Simulation summary

compound	symmetry	case	functional	remark	highest zone-center phonon [cm-1]
B2ClBr5	No. 6	at 4 GPa	rVV10	without LO-TO splitting	858
InGa4P3As2	No. 160	+0.5% uniaxial strain along [11-20]	hybrid DFT (HSE06)	without LO-TO splitting	384
La3Ga2	No. 139	on the lattice of La3Cd2	hybrid DFT (HSE06)	without LO-TO splitting	110
NaSrAs	F-43m	-	PBEsol+D3	without LO-TO splitting	160
In4PAs2Sb	I-42m	-	DFT (r2SCAN)	without LO-TO splitting	307
Y2AlInO6	Cm	-1% biaxial strain in the (100) plane	hybrid DFT (HSE06)	without LO-TO splitting	756
SiSTe	No. 166	-1.5% biaxial strain in the (0001) plane	rVV10	without LO-TO splitting	410
YPtAuAg	No. 119	-	PET-OMat-S (machine-learned potential)	without LO-TO splitting	181
O1-NiO2	-	-	DFT-LDA	doubtful: it relaxed to a cell whose proportions differ from the given one's by over 8%; without LO-TO splitting	663
ZrGeSb	P4/nmm	-1% uniaxial strain along [001]	HISS	without LO-TO splitting	230
TiWCu	No. 107	-	SevenNet-l3i5 (machine-learned potential)	doubtful: it relaxed to a cell whose proportions differ from the given one's by over 8%; without LO-TO splitting	176
Cu4Ni2Sn3Sb3	No. 155	+3% biaxial strain in the (11-20) plane	DFT (r2SCAN)	without LO-TO splitting	209
TaNb5In2	I4/mmm	-	DFT (PBEsol)	without LO-TO splitting	236
SeOF2	No. 1	-	optPBE-vdW	without LO-TO splitting	942
Ba2HgP2	No. 139	-	PBEsol+D3	without LO-TO splitting	340
W3VSi4	No. 47	-	DFT (PBEsol)	without LO-TO splitting	406
TaTiMo4	No. 164	-	DFT (PBEsol)	without LO-TO splitting	299
AsS2	No. 12	-	r2SCAN+D3(BJ)	without LO-TO splitting	489
SiH4	C2/c	at 8 GPa	rVV10	without LO-TO splitting	2277
InScAl3N5	No. 160	+1.2% uniaxial strain along [0001]	DFT (r2SCAN)	without LO-TO splitting	817
D022 TaPt3	I4/mmm	on the lattice of VPt3	DFT (r2SCAN)	without LO-TO splitting	193
RbTlPdF3Br	No. 6	+1% biaxial strain in the (001) plane	DFT (PBEsol)	without LO-TO splitting	504
chalcopyrite CdSnAs2	-	+3% uniaxial strain along [110]	DFT (r2SCAN)	without LO-TO splitting	223
Mo5W4	No. 164	-	PET-MAD-S 1.6 (machine-learned potential)	without LO-TO splitting	208
Li2Nb2Se3S	No. 156	+3% uniaxial strain along [11-20], other dimensions held	PET-OMAD-S+D3(BJ) (machine-learned potential)	without LO-TO splitting	393
rock-salt TaC	Fm-3m	+1.5% uniaxial strain along [111]	hybrid DFT (HSE06)	without LO-TO splitting	565
Zr3C	No. 71	-	DFT (PBEsol)	without LO-TO splitting	584
SrLu2S4	No. 227	-	MACE-MPA-0 (machine-learned potential)	without LO-TO splitting	322
Cd3Zn2Se2Te3	No. 44	-1% biaxial strain in the (010) plane	hybrid DFT (HSE06)	without LO-TO splitting	199
In2Al4N3Sb3	No. 156	-	DFT (PBEsol)	without LO-TO splitting	681
NiPtPb2	P-3m1	-	DFT (PBEsol)	without LO-TO splitting	210
Mn5Fe	No. 189	+3.38% shear strain between [11-20] and [1-100]	DFT (PBEsol)	without LO-TO splitting	302